Calculated properties

compound & space group & theory & dimensionless spin-fluctuation-mediated repulsion μₛ \\
\hline
K2Ba2Pt & R-3m & DFT-LDA & 0.20 \\
Tb2SeS & I41/amd & DFT-LDA & 0.06 \\
Sc$_{3}$AsTe$_{2}$ & No. 166 & DFT-LDA & 0.23 \\